Computed values

[PBE0-D3(BJ)/SMD//B3LYP-D4] aqueous cleavage of the Si-N bond of SiCl(OH)2-NHSiH3 (a cluster model of nitride with leftover Cl) by H3PO4, explicit solvation by 3 further H2O, 1 mol dm⁻³ etchant, by an associative mechanism (remark: this method missed its lab check; ωB97M-V's Si-N barriers are far below those from measured etch rates): Gibbs energy of activation at 25 °C taken as the largest increase from the reactants or any preceding minimum = 40.8 kJ/mol, log10 of the Eyring rate constant per bond (s⁻¹) at 25 °C and 1 M etchant = 5.6
[LC-ωPBE-D3(BJ)/SMD//B3LYP-D4] HF-mediated Sn–O bond scission in the SnO2 model cluster Sn(OH)3-OSn(OH)3 in water, with 4 extra explicit water molecules and 1 M etchant, route where the new group first attaches to the metal (remark: this method missed its lab check; the metal has fewer neighbors than in many solids, so may react far more easily than its film; the metal may hold too few waters; ωB97M-V's barriers on metals are below measured ones; forms with a further bridge, which can be much lower, were left out): Gibbs energy of activation at 25 °C taken as the largest increase from the reactants or any preceding minimum = 59.9 kJ/mol, log10 of the Eyring rate constant per bond (s⁻¹) at 25 °C and 1 M etchant = 2.3
[PBE0-D3(BJ)/SMD//B3LYP-D4] Si–O bond cleavage in Si(OSiH3)3-OH (SiO2 cluster model) by HF2⁻ and NH4⁺ in aqueous solution, with 3 extra waters treated explicitly, 1 mol L⁻¹ preassembled etchant, via an associative path other than the lowest path identified (remark: this method missed its lab check): Gibbs energy of activation at 25 °C taken as the largest increase from the reactants or any preceding minimum = 64.1 kJ/mol
[ωB97M-V/SMD//B3LYP-D4] aqueous cleavage of the In-O bond of In(OH)2(H2O)-OGa(OH)2(H2O) (a cluster model of an oxide of In, Ga, Zn or Sn, such as IGZO or ITO) by oxalic acid, with 3 extra explicit water molecules and 1 M etchant, route where the new group first attaches to the metal (remark: this method missed its lab check; the metal has fewer neighbors than in many solids, so may react far more easily than its film; the metal may hold too few waters; ωB97M-V's barriers on metals are below measured ones; forms with a further bridge, which can be much lower, were left out): Gibbs energy of activation at 25 °C taken as the largest increase from the reactants or any preceding minimum = 71.8 kJ/mol, log10 of the Eyring rate constant per bond (s⁻¹) at 25 °C and 1 M etchant = 0.2
[LC-ωPBE-D3(BJ)/SMD//B3LYP-D4] Si nitride Si-N bond cleavage by HF + H3O⁺ (Si(NH2)F2-NHSiH3 cluster, water as solvent), microsolvated by 3 additional H2O, c(preassociated etchant) = 1 mol/L, associative path (remark: this method missed its lab check; probably overstates the barrier, as another protonated group would leave first; ωB97M-V's Si-N barriers are far below those from measured etch rates): Gibbs energy of activation at 25 °C taken as the largest increase from the reactants or any preceding minimum on or off the reaction path = 53.7 kJ/mol, log10 of the reaction rate per bond in 1/s from the Eyring equation at 25 °C with the preassociated etchant complex at 1 M = 3.4
[PBE0-D3(BJ)/SMD//B3LYP-D4] aqueous cleavage of the Ge-Ge bond of GeH2(GeH3)-GeH3 (a cluster model of germanium) by HF with HCl, 3 further explicit waters, etchant at 1 mol/L, its parts already together, an alternative to the lowest path found, dissociative path (remark: this method missed its lab check; rough, as a constrained structure stands in for a saddle; ωB97M-V's barriers for Ge and SiGe are far above those from measured etch rates): Gibbs energy of activation at 25 °C taken as the largest increase from the reactants or any preceding minimum = 170.2 kJ/mol
[LC-ωPBE-D3(BJ)/SMD//B3LYP-D4] Si(CH3)2(OH)–CH3 + F⁻(aq) (Si–C cleavage, low-k OSG cluster model), with 3 extra water molecules treated explicitly, 1 mol L⁻¹ etchant, direct pathway involving no adduct (remark: this method missed its lab check): Gibbs energy of activation at 25 °C taken as the largest increase from the reactants or any preceding minimum = 186.8 kJ/mol, log10 of the Eyring rate constant per bond (s⁻¹) at 25 °C and 1 M etchant = -19.9
[PBE0-D3(BJ)/SMD//B3LYP-D4] aqueous-phase attack of the H2PO4⁻ ion that cleaves the Si–N bond of Si(NH2)3-NH2 (a cluster representing silicon nitride), 3 additional explicit water molecules, 1 M etchant, associative pathway, not the lowest path found (remark: this method missed its lab check; ωB97M-V's Si-N barriers are far below those from measured etch rates): Gibbs energy of activation at 25 °C taken as the largest increase from the reactants or any preceding minimum = 36.0 kJ/mol